Relaxed structures from a DFT study of La on Hf's site next to N on O's site in HfZrO4 (Pc)

They can include metastable forms and reference structures, such as a clean host or a free molecule. Learned potentials proposed many of the starting structures, and made any amorphous part.

A periodic cell (Hf23LaNO95Zr24, charge +2), relaxed in HSE06:
144
Lattice="-5.2703 -10.0914 5.0721 -5.2277 5.0457 -10.1443 5.2845 -5.0457 -10.1443" pbc="T T T"
Zr -0.103 -1.207 -17.757
O -1.358 -4.847 -16.465
O -1.314 0.228 -16.468
O -0.664 -2.172 -15.927
Hf -2.409 -6.15 -15.155
Hf 0.228 -3.865 -15.189
Hf -2.4 -1.187 -15.22
O -3.796 -0.154 -13.97
O -3.831 -5.213 -13.926
O -1.166 -4.866 -13.935
O -1.187 0.168 -13.92
O -1.92 -7.204 -13.383
O -4.524 -2.851 -13.432
O 0.728 -2.893 -13.372
O -1.893 -2.183 -13.407
O -4.579 -7.922 -13.308
Zr -2.762 -8.897 -12.669
Zr -5.364 -6.158 -12.712
Zr 2.515 -3.859 -12.655
Zr -2.774 1.121 -12.673
Zr -0.139 -6.216 -12.643
Zr -2.782 -3.836 -12.615
Zr -0.126 -1.216 -12.644
O -1.353 -9.898 -11.451
O -3.948 -10.359 -11.424
O -3.987 -5.354 -11.399
O 1.246 -5.234 -11.402
O 3.873 -4.853 -11.381
O -1.387 -4.847 -11.382
O -3.999 -0.135 -11.448
O -1.378 0.202 -11.393
O -6.046 -2.075 -11.023
O -3.356 2.245 -10.965
O -0.714 -7.239 -10.861
O 1.944 -2.865 -10.856
O -3.322 -2.803 -10.905
O -0.679 -2.173 -10.854
O -3.357 -7.962 -10.824
O -6.007 -7.227 -10.326
Hf -2.391 -11.301 -10.185
Hf 0.198 -8.92 -10.155
Hf 2.817 -6.236 -10.154
Hf -4.977 -9.099 -10.105
Hf -2.447 -6.23 -10.123
Hf 0.189 -3.885 -10.144
Hf -2.433 -1.179 -10.149
Hf -5.071 1.169 -10.137
La -5.257 -3.891 -9.937
N -6.201 -6.401 -9.191
O -3.807 -10.379 -8.89
O -1.19 -9.93 -8.898
O 1.433 -5.262 -8.9
O -1.156 -4.885 -8.867
O 4.052 -4.896 -8.866
O -3.819 -0.186 -8.896
O -6.46 0.138 -8.879
O -1.193 0.19 -8.863
O -3.695 -5.297 -8.699
O -7.024 -2.382 -8.505
O -1.876 -12.301 -8.367
O 0.734 -2.874 -8.364
O -1.89 -2.18 -8.374
O -4.499 -8.101 -8.317
O 0.725 -7.947 -8.34
O -1.886 -7.281 -8.348
O 3.352 -7.24 -8.339
O -7.027 -7.132 -8.298
O -4.541 2.159 -8.346
O -4.443 -2.84 -8.021
Zr 2.477 -3.923 -7.659
Zr -0.155 -11.238 -7.583
Zr -2.73 -8.97 -7.631
Zr 2.481 -8.913 -7.604
Zr -0.143 -6.265 -7.626
Zr -0.182 -1.21 -7.619
Zr -5.387 -1.148 -7.56
Zr -2.763 1.184 -7.593
Zr -2.701 -3.846 -7.542
Zr -8.09 -3.717 -7.41
Zr -5.043 -6.484 -7.287
O -6.572 -4.931 -6.598
O 1.262 -5.291 -6.353
O -3.994 -10.276 -6.307
O 1.241 -10.279 -6.314
O -1.405 -9.909 -6.309
O -9.293 -5.172 -6.287
O -1.339 -4.881 -6.319
O -4.028 -0.195 -6.316
O -1.424 0.191 -6.313
O -3.932 -5.161 -6.215
O -3.49 -7.737 -5.973
O 1.891 -2.942 -5.902
O -0.715 -12.269 -5.768
O 1.925 -7.911 -5.791
O -0.746 -7.259 -5.811
O -6.053 -2.206 -5.815
O -0.697 -2.214 -5.829
O -3.329 2.161 -5.778
O -8.633 -2.819 -5.685
O -6.003 -7.272 -5.643
O -3.264 -2.856 -5.648
Hf 0.187 -8.896 -5.071
Hf -7.715 -6.195 -5.094
Hf -2.421 -6.199 -5.051
Hf 0.185 -3.918 -5.113
Hf -5.04 -3.799 -5.07
Hf 0.123 -13.954 -5.003
Hf -2.444 -11.291 -5.034
Hf -5.067 -8.978 -5.025
Hf -2.404 -1.154 -5.025
O -6.471 -4.839 -3.913
O -3.821 -10.275 -3.774
O -1.194 -9.892 -3.798
O -9.096 -5.21 -3.801
O -3.836 -5.227 -3.769
O -1.195 -4.844 -3.806
O -3.791 -0.168 -3.793
O -1.106 0.155 -3.773
O 0.857 -2.73 -3.431
O -4.542 -7.914 -3.28
O -7.218 -7.188 -3.25
O -1.934 -7.246 -3.329
O -4.572 -2.85 -3.255
O -1.894 -12.296 -3.222
O -1.867 -2.165 -3.21
Zr -5.416 -6.201 -2.592
Zr -0.176 -6.228 -2.554
Zr -2.802 -8.883 -2.512
Zr -2.795 -3.842 -2.538
Zr -0.122 -1.194 -2.476
O -1.601 -10.134 -1.294
O -4.034 -5.24 -1.26
O -1.41 -4.763 -1.264
O -4.169 -10.24 -1.24
O -5.961 -7.226 -0.763
O -3.347 -7.909 -0.727
O -3.368 -2.856 -0.727
O -0.704 -2.168 -0.704
Hf -2.819 -11.307 -0.091
Hf -5.098 -8.845 0.044
Hf -2.467 -6.179 -0.043
O -3.671 -10.131 1.315
O -3.838 -5.247 1.284
O -4.552 -7.852 1.849

A periodic cell (Hf23LaNO95Zr24), relaxed in HSE06:
144
Lattice="-5.2703 -10.0914 5.0721 -5.2277 5.0457 -10.1443 5.2845 -5.0457 -10.1443" pbc="T T T"
Zr -0.109 -1.194 -17.749
O -1.378 -4.861 -16.465
O -1.367 0.146 -16.489
O -0.675 -2.191 -15.925
Hf -2.432 -6.212 -15.181
Hf 0.209 -3.868 -15.194
Hf -2.421 -1.181 -15.214
O -3.813 -5.21 -13.951
O -3.801 -0.164 -13.953
O -1.183 -4.849 -13.934
O -1.22 0.272 -13.94
O -4.518 -7.919 -13.407
O -1.909 -7.211 -13.382
O -4.521 -2.853 -13.429
O 0.729 -2.869 -13.393
O -1.882 -2.151 -13.412
Zr -2.747 -8.908 -12.654
Zr -5.379 -6.239 -12.667
Zr -0.14 -6.203 -12.655
Zr 2.497 -3.857 -12.668
Zr -0.136 -1.168 -12.689
Zr -2.774 -3.856 -12.649
Zr -2.809 1.171 -12.64
O -3.991 -0.117 -11.45
O -4.005 -10.293 -11.417
O -1.375 -9.905 -11.388
O -3.927 -5.341 -11.427
O 1.258 -5.23 -11.399
O -1.356 -4.826 -11.382
O 3.892 -4.847 -11.406
O -1.374 0.204 -11.409
O -6.014 -2.02 -10.99
O -6.007 -7.292 -10.906
O -0.698 -7.224 -10.853
O 1.951 -2.867 -10.859
O -3.282 -2.783 -10.934
O -0.647 -2.151 -10.854
O -3.323 2.204 -10.867
O -3.315 -7.938 -10.827
Hf -5.066 -8.925 -10.175
Hf -2.413 -1.171 -10.157
Hf -2.43 -11.275 -10.145
Hf 0.194 -8.908 -10.135
Hf -2.427 -6.21 -10.129
Hf 2.839 -6.221 -10.147
Hf 0.205 -3.867 -10.137
Hf -5.078 1.18 -10.131
La -5.213 -3.877 -9.976
O -3.833 -10.306 -8.891
O -1.182 -9.926 -8.879
O 1.465 -5.238 -8.881
O -1.14 -4.878 -8.86
O 4.088 -4.875 -8.879
O -3.823 -0.203 -8.895
O -6.462 0.137 -8.867
O -1.188 0.193 -8.874
N -6.615 -5.494 -8.688
O -3.688 -5.282 -8.712
O -7.036 -2.387 -8.474
O -4.561 -7.97 -8.357
O -1.892 -2.181 -8.368
O -1.906 -12.267 -8.33
O 0.724 -7.935 -8.332
O -1.888 -7.266 -8.337
O 3.355 -7.237 -8.342
O 0.728 -2.877 -8.327
O -4.549 2.15 -8.322
O -7.152 -6.812 -8.238
O -4.452 -2.854 -7.992
Zr -0.13 -11.281 -7.604
Zr -2.758 -8.945 -7.633
Zr 2.482 -8.912 -7.599
Zr -0.136 -6.253 -7.606
Zr -8.044 -3.937 -7.578
Zr 2.503 -3.892 -7.627
Zr -0.164 -1.198 -7.624
Zr -2.773 1.176 -7.604
Zr -2.705 -3.84 -7.519
Zr -5.402 -1.168 -7.545
Zr -5.153 -6.335 -7.393
O -4.007 -10.272 -6.343
O 1.231 -10.281 -6.327
O -1.399 -9.904 -6.338
O 1.235 -5.268 -6.336
O -9.264 -5.236 -6.331
O -1.352 -4.88 -6.306
O -4.017 -0.186 -6.321
O -1.404 0.184 -6.334
O -3.957 -5.181 -6.21
O -6.599 -4.824 -6.248
O -3.414 -7.819 -5.899
O -0.691 -12.277 -5.793
O 1.92 -7.904 -5.799
O -0.725 -7.247 -5.792
O -8.578 -2.857 -5.797
O 1.911 -2.939 -5.812
O -0.704 -2.201 -5.812
O -3.335 2.177 -5.782
O -5.982 -7.266 -5.714
O -5.96 -2.137 -5.726
O -3.268 -2.88 -5.626
Hf 0.194 -13.958 -5.061
Hf -2.428 -11.279 -5.074
Hf -5.065 -8.957 -5.062
Hf 0.183 -8.922 -5.07
Hf 0.184 -3.898 -5.086
Hf -7.683 -6.199 -5.047
Hf -2.433 -6.214 -5.05
Hf -5.072 -3.826 -5.021
Hf -2.435 -1.154 -5.042
O -3.826 -10.279 -3.823
O -1.195 -9.916 -3.817
O -9.076 -5.224 -3.804
O -6.447 -4.858 -3.759
O -1.204 -4.843 -3.798
O -3.835 -0.181 -3.794
O -1.216 0.205 -3.8
O -3.829 -5.235 -3.749
O -1.924 -12.293 -3.29
O -4.557 -7.918 -3.283
O -1.927 -7.236 -3.309
O 0.777 -2.829 -3.298
O -7.197 -7.211 -3.23
O -4.573 -2.861 -3.198
O -1.897 -2.149 -3.223
Zr -2.805 -8.899 -2.562
Zr -0.169 -6.219 -2.557
Zr -5.407 -6.224 -2.52
Zr -2.796 -3.84 -2.525
Zr -0.162 -1.163 -2.533
O -4.093 -10.275 -1.291
O -1.538 -10.011 -1.339
O -1.418 -4.752 -1.253
O -4.034 -5.229 -1.235
O -3.351 -7.914 -0.744
O -5.976 -7.224 -0.712
O -3.354 -2.85 -0.699
O -0.693 -2.158 -0.7
Hf -2.587 -11.289 -0.139
Hf -5.099 -8.907 0.002
Hf -2.463 -6.195 -0.026
O -3.912 -10.274 1.223
O -3.835 -5.249 1.291
O -4.54 -7.916 1.813

A periodic cell (Hf23LaNO95Zr24, charge -2), relaxed in HSE06:
144
Lattice="-5.2703 -10.0914 5.0721 -5.2277 5.0457 -10.1443 5.2845 -5.0457 -10.1443" pbc="T T T"
Zr -0.108 -1.19 -17.755
O -1.378 -4.861 -16.468
O -1.367 0.155 -16.483
O -0.67 -2.206 -15.951
Hf -2.429 -6.216 -15.188
Hf 0.217 -3.87 -15.203
Hf -2.401 -1.187 -15.216
O -3.808 -5.199 -13.978
O -3.785 -0.171 -13.973
O -1.154 0.145 -13.952
O -1.163 -4.869 -13.946
O -4.514 -7.938 -13.385
O -1.909 -7.204 -13.377
O -4.525 -2.858 -13.412
O 0.744 -2.881 -13.405
O -1.856 -2.198 -13.441
Zr -2.764 -8.895 -12.652
Zr -0.125 -6.212 -12.661
Zr -2.746 -3.873 -12.678
Zr 2.516 -3.867 -12.673
Zr -0.109 -1.192 -12.67
Zr -2.756 1.166 -12.67
Zr -5.433 -6.185 -12.632
O -3.866 -5.36 -11.464
O -4.007 -10.301 -11.4
O -1.375 -9.906 -11.395
O 1.269 -5.233 -11.403
O -1.326 -4.822 -11.395
O 3.889 -4.844 -11.403
O -4.015 -0.153 -11.418
O -1.362 0.193 -11.408
O -3.194 -2.77 -10.977
O -6.016 -1.932 -10.977
O -5.952 -7.316 -10.859
O -0.692 -7.219 -10.859
O 1.951 -2.865 -10.879
O -3.32 2.196 -10.851
O -3.284 -7.963 -10.795
O -0.624 -2.146 -10.836
Hf -5.068 1.176 -10.152
Hf -2.423 -11.267 -10.149
Hf -5.051 -8.939 -10.129
Hf 0.19 -8.902 -10.144
Hf -2.429 -6.207 -10.138
Hf 2.841 -6.214 -10.147
Hf 0.212 -3.867 -10.138
La -5.16 -3.804 -10.108
Hf -2.404 -1.155 -10.148
O -3.797 -10.307 -8.867
O -1.179 -9.919 -8.89
O 1.462 -5.224 -8.882
O -1.161 -4.875 -8.874
O 4.088 -4.881 -8.879
O -3.826 -0.202 -8.881
O -6.466 0.194 -8.878
O -1.184 0.195 -8.868
O -3.744 -5.303 -8.765
O -6.559 -5.007 -8.722
O -7.096 -2.245 -8.423
O -1.897 -12.275 -8.343
O -4.54 -7.955 -8.309
O 0.723 -7.917 -8.336
O -7.138 -7.317 -8.32
O -1.879 -7.251 -8.325
O 3.342 -7.219 -8.332
O 0.72 -2.881 -8.324
O -1.901 -2.189 -8.348
O -4.548 2.153 -8.319
O -4.473 -2.845 -8
Zr -0.132 -11.271 -7.614
Zr -2.761 -8.916 -7.616
Zr 2.484 -8.903 -7.607
Zr -5.39 -6.27 -7.552
Zr -0.137 -6.233 -7.603
Zr -8.023 -3.892 -7.598
Zr 2.501 -3.866 -7.61
Zr -5.42 -1.162 -7.563
Zr -0.146 -1.188 -7.605
Zr -2.775 1.17 -7.602
Zr -2.751 -3.873 -7.544
O -1.383 -9.909 -6.362
O -4.001 -10.279 -6.332
O 1.236 -10.278 -6.344
O -9.268 -5.219 -6.318
O -4.025 -5.245 -6.276
O 1.238 -5.247 -6.339
O -1.375 -4.879 -6.323
O -6.645 -4.848 -6.266
O -4.024 -0.193 -6.314
O -1.423 0.18 -6.33
O -0.691 -12.279 -5.816
O -3.336 -7.907 -5.802
O 1.926 -7.905 -5.802
O -5.964 -7.24 -5.752
O -0.704 -7.232 -5.791
O -8.579 -2.85 -5.784
O 1.905 -2.869 -5.83
O -0.715 -2.196 -5.795
O -3.332 2.176 -5.782
O -5.966 -2.16 -5.738
O -3.273 -2.914 -5.633
Hf -2.429 -11.267 -5.085
Hf -5.051 -8.926 -5.057
Hf 0.186 -8.919 -5.075
Hf -2.451 -6.231 -5.056
Hf -5.076 -3.867 -5.055
Hf 0.197 -3.873 -5.086
Hf 0.194 -13.939 -5.04
Hf -7.7 -6.217 -5.043
Hf -2.437 -1.173 -5.048
O -1.204 -9.917 -3.871
O -3.829 -10.305 -3.805
O -9.077 -5.238 -3.792
O -3.836 -5.233 -3.781
O -6.452 -4.862 -3.774
O -1.214 -4.836 -3.825
O -3.825 -0.185 -3.796
O -1.198 0.192 -3.803
O -1.903 -12.325 -3.34
O -4.584 -7.914 -3.277
O -1.927 -7.225 -3.292
O 0.697 -2.866 -3.273
O -7.203 -7.216 -3.233
O -4.584 -2.868 -3.224
O -1.923 -2.131 -3.212
Zr -0.174 -6.192 -2.578
Zr -2.8 -3.833 -2.551
Zr -2.757 -8.96 -2.508
Zr -5.405 -6.237 -2.531
Zr -0.14 -1.171 -2.522
O -4.12 -10.261 -1.25
N -1.506 -10.039 -1.325
O -4.042 -5.211 -1.257
O -1.427 -4.703 -1.276
O -3.361 -7.874 -0.715
O -5.98 -7.23 -0.718
O -3.359 -2.839 -0.708
O -0.688 -2.142 -0.681
Hf -2.466 -11.284 0.005
Hf -5.084 -8.907 0.005
Hf -2.475 -6.162 -0.034
O -3.875 -10.281 1.273
O -3.85 -5.219 1.275
O -4.542 -7.912 1.816

A periodic cell (Hf23LaNO95Zr24, charge +2), relaxed in DD-r2SCAN (20.5% exact exchange):
144
Lattice="-5.2573 -10.0683 5.0593 -5.2122 5.0342 -10.1186 5.2723 -5.0342 -10.1186" pbc="T T T"
Zr -0.101 -1.199 -17.717
O -1.345 -4.828 -16.426
O -1.303 0.232 -16.432
O -0.657 -2.161 -15.877
Hf 0.229 -3.854 -15.152
Hf -2.393 -1.18 -15.184
Hf -2.404 -6.127 -15.117
O -3.829 -5.205 -13.894
O -1.17 -4.841 -13.904
O -3.791 -0.155 -13.94
O -1.188 0.177 -13.895
O -4.519 -2.851 -13.39
O -1.895 -2.163 -13.364
O -4.576 -7.914 -13.263
O -1.923 -7.171 -13.339
O 0.72 -2.893 -13.331
Zr -5.354 -6.146 -12.674
Zr -2.751 -8.874 -12.643
Zr -0.135 -6.195 -12.614
Zr -2.775 -3.826 -12.584
Zr 2.512 -3.847 -12.626
Zr -0.124 -1.208 -12.617
Zr -2.762 1.122 -12.648
O -3.931 -10.333 -11.398
O -1.341 -9.868 -11.427
O -3.969 -5.342 -11.37
O 1.252 -5.221 -11.376
O -1.375 -4.829 -11.355
O 3.872 -4.833 -11.355
O -3.979 -0.133 -11.421
O -1.365 0.211 -11.369
O -6.022 -2.053 -10.986
O -3.308 -2.797 -10.866
O -3.345 2.244 -10.934
O -3.34 -7.944 -10.786
O -0.705 -7.213 -10.823
O 1.943 -2.859 -10.819
O -0.672 -2.157 -10.815
O -5.982 -7.205 -10.318
Hf -2.384 -11.268 -10.162
Hf -4.964 -9.074 -10.087
Hf 0.198 -8.897 -10.134
Hf -2.44 -6.21 -10.099
Hf 2.809 -6.216 -10.133
Hf 0.188 -3.873 -10.121
Hf -2.427 -1.168 -10.128
Hf -5.058 1.169 -10.116
La -5.251 -3.876 -9.907
N -6.18 -6.379 -9.179
O -3.803 -10.359 -8.874
O -1.193 -9.897 -8.883
O 1.422 -5.254 -8.883
O 4.035 -4.876 -8.851
O -3.818 -0.191 -8.878
O -6.451 0.153 -8.864
O -1.159 -4.863 -8.85
O -1.198 0.203 -8.848
O -3.688 -5.287 -8.68
O -7.01 -2.358 -8.482
O -1.878 -12.258 -8.34
O -4.498 -8.089 -8.292
O 0.715 -7.937 -8.312
O -1.888 -7.252 -8.319
O 3.334 -7.207 -8.309
O -7.014 -7.112 -8.293
O 0.721 -2.875 -8.334
O -1.896 -2.157 -8.347
O -4.535 2.146 -8.318
O -4.442 -2.843 -7.975
Zr -0.154 -11.206 -7.568
Zr -2.722 -8.948 -7.616
Zr 2.476 -8.889 -7.588
Zr -0.141 -6.247 -7.61
Zr 2.47 -3.913 -7.643
Zr -0.182 -1.199 -7.605
Zr -2.755 1.183 -7.577
Zr -2.688 -3.834 -7.525
Zr -5.373 -1.136 -7.544
Zr -8.066 -3.7 -7.389
Zr -5.026 -6.463 -7.273
O -6.544 -4.914 -6.592
O -3.975 -10.252 -6.294
O 1.246 -10.257 -6.3
O -1.393 -9.878 -6.295
O 1.265 -5.28 -6.339
O -9.261 -5.156 -6.272
O -1.329 -4.867 -6.307
O -4.008 -0.195 -6.301
O -1.412 0.199 -6.299
O -3.913 -5.148 -6.203
O -3.478 -7.72 -5.95
O 1.89 -2.938 -5.88
O 1.923 -7.895 -5.765
O -0.74 -7.237 -5.785
O -6.04 -2.194 -5.792
O -0.693 -2.203 -5.809
O -3.317 2.157 -5.754
O -0.709 -12.232 -5.745
O -8.608 -2.812 -5.656
O -5.986 -7.246 -5.624
O -3.248 -2.852 -5.616
Hf 0.185 -8.877 -5.058
Hf -7.697 -6.175 -5.083
Hf 0.184 -3.907 -5.105
Hf -5.027 -3.788 -5.068
Hf 0.12 -13.919 -4.992
Hf -2.439 -11.258 -5.024
Hf -5.055 -8.954 -5.018
Hf -2.414 -6.182 -5.04
Hf -2.397 -1.145 -5.015
O -6.463 -4.815 -3.914
O -3.82 -10.255 -3.771
O -1.201 -9.86 -3.79
O -9.08 -5.202 -3.796
O -3.834 -5.217 -3.769
O -1.199 -4.819 -3.803
O -3.789 -0.171 -3.788
O -1.108 0.167 -3.768
O 0.85 -2.723 -3.423
O -4.539 -7.902 -3.268
O -1.938 -7.213 -3.312
O -1.899 -12.257 -3.211
O -7.208 -7.157 -3.238
O -4.572 -2.85 -3.242
O -1.869 -2.142 -3.193
Zr -5.401 -6.181 -2.591
Zr -0.174 -6.206 -2.552
Zr -2.796 -8.861 -2.508
Zr -2.789 -3.828 -2.541
Zr -0.118 -1.183 -2.472
O -1.6 -10.106 -1.29
O -4.017 -5.225 -1.264
O -1.4 -4.74 -1.267
O -4.156 -10.215 -1.238
O -5.943 -7.202 -0.754
O -3.335 -7.888 -0.718
O -3.356 -2.85 -0.718
O -0.698 -2.153 -0.69
Hf -2.814 -11.282 -0.089
Hf -5.085 -8.821 0.04
Hf -2.463 -6.154 -0.049
O -3.665 -10.107 1.31
O -3.836 -5.239 1.274
O -4.548 -7.839 1.851

A periodic cell (Hf23LaNO95Zr24), relaxed in DD-r2SCAN (20.5% exact exchange):
144
Lattice="-5.2573 -10.0683 5.0593 -5.2122 5.0342 -10.1186 5.2723 -5.0342 -10.1186" pbc="T T T"
Zr -0.103 -1.189 -17.711
O -1.352 0.149 -16.453
O -1.362 -4.845 -16.429
O -0.666 -2.181 -15.877
Hf 0.212 -3.86 -15.161
Hf -2.411 -1.174 -15.18
Hf -2.423 -6.194 -15.147
O -3.809 -5.204 -13.923
O -1.185 -4.829 -13.907
O -3.79 -0.163 -13.926
O -1.217 0.276 -13.916
O -4.511 -7.911 -13.369
O -4.514 -2.854 -13.39
O 0.722 -2.873 -13.354
O -1.881 -2.135 -13.373
O -1.911 -7.18 -13.341
Zr -0.13 -1.163 -12.662
Zr -2.735 -8.886 -12.627
Zr -5.363 -6.223 -12.641
Zr -0.136 -6.186 -12.629
Zr -2.764 -3.847 -12.622
Zr 2.495 -3.848 -12.641
Zr -2.789 1.181 -12.62
O -3.983 -10.272 -11.393
O -1.36 -9.877 -11.365
O -3.907 -5.332 -11.402
O 1.265 -5.22 -11.375
O -1.343 -4.81 -11.358
O 3.892 -4.83 -11.381
O -3.966 -0.116 -11.426
O -1.357 0.213 -11.388
O -5.986 -2 -10.954
O -5.988 -7.276 -10.877
O -3.265 -2.779 -10.9
O -3.299 -7.922 -10.791
O -0.689 -7.202 -10.817
O 1.951 -2.862 -10.824
O -0.639 -2.137 -10.816
O -3.307 2.199 -10.832
Hf -5.05 -8.905 -10.155
Hf -2.42 -11.246 -10.126
Hf 0.196 -8.888 -10.116
Hf -2.418 -6.193 -10.107
Hf 2.833 -6.203 -10.127
Hf 0.206 -3.858 -10.116
Hf -2.406 -1.16 -10.14
Hf -5.061 1.177 -10.112
La -5.199 -3.864 -9.954
O -3.826 -10.289 -8.877
O -1.182 -9.895 -8.866
O 1.456 -5.231 -8.867
O 4.072 -4.855 -8.865
O -3.822 -0.212 -8.88
O -6.451 0.148 -8.854
O -1.193 0.203 -8.862
O -1.141 -4.858 -8.844
N -6.597 -5.491 -8.671
O -3.678 -5.276 -8.696
O -7.019 -2.371 -8.452
O -1.906 -12.226 -8.303
O -4.555 -7.961 -8.331
O 0.717 -7.927 -8.306
O -1.886 -7.239 -8.31
O 3.34 -7.207 -8.315
O 0.719 -2.88 -8.3
O -1.898 -2.162 -8.343
O -4.542 2.134 -8.296
O -7.143 -6.805 -8.209
O -4.451 -2.864 -7.948
Zr -0.126 -11.253 -7.591
Zr -2.746 -8.925 -7.621
Zr 2.48 -8.891 -7.586
Zr -0.131 -6.236 -7.593
Zr -8.019 -3.927 -7.563
Zr 2.499 -3.884 -7.613
Zr -0.162 -1.191 -7.612
Zr -2.763 1.174 -7.59
Zr -2.691 -3.831 -7.504
Zr -5.385 -1.161 -7.532
Zr -5.134 -6.32 -7.374
O -3.985 -10.251 -6.332
O 1.239 -10.26 -6.316
O -1.385 -9.876 -6.327
O 1.242 -5.259 -6.325
O -9.23 -5.226 -6.319
O -1.339 -4.867 -6.296
O -3.995 -0.189 -6.31
O -1.39 0.189 -6.324
O -3.935 -5.169 -6.199
O -6.571 -4.809 -6.24
O -3.402 -7.802 -5.879
O -0.684 -12.243 -5.77
O 1.92 -7.889 -5.776
O -0.718 -7.226 -5.768
O -8.55 -2.853 -5.776
O 1.912 -2.938 -5.79
O -0.697 -2.191 -5.792
O -3.32 2.168 -5.759
O -5.961 -7.242 -5.687
O -5.939 -2.124 -5.699
O -3.25 -2.877 -5.597
Hf 0.193 -13.926 -5.053
Hf -2.421 -11.249 -5.068
Hf -5.049 -8.937 -5.055
Hf 0.184 -8.902 -5.062
Hf 0.185 -3.889 -5.079
Hf -7.662 -6.18 -5.038
Hf -2.423 -6.198 -5.04
Hf -5.055 -3.816 -5.017
Hf -2.426 -1.146 -5.034
O -3.823 -10.261 -3.822
O -1.2 -9.882 -3.815
O -9.058 -5.218 -3.802
O -6.436 -4.837 -3.76
O -1.205 -4.822 -3.798
O -3.831 -0.187 -3.792
O -1.217 0.214 -3.799
O -3.825 -5.229 -3.749
O -1.927 -12.253 -3.279
O -4.551 -7.909 -3.269
O -1.928 -7.206 -3.292
O 0.765 -2.828 -3.286
O -7.185 -7.18 -3.214
O -4.57 -2.864 -3.184
O -1.901 -2.128 -3.207
Zr -2.795 -8.879 -2.561
Zr -0.163 -6.197 -2.556
Zr -5.391 -6.206 -2.521
Zr -2.787 -3.83 -2.528
Zr -0.159 -1.157 -2.531
O -4.076 -10.253 -1.294
O -1.53 -9.989 -1.339
O -1.404 -4.733 -1.259
O -4.014 -5.218 -1.239
O -3.333 -7.898 -0.734
O -5.953 -7.202 -0.702
O -3.34 -2.846 -0.689
O -0.685 -2.145 -0.688
Hf -2.581 -11.266 -0.144
Hf -5.083 -8.887 -0.004
Hf -2.456 -6.174 -0.034
O -3.905 -10.256 1.212
O -3.83 -5.244 1.279
O -4.534 -7.908 1.815
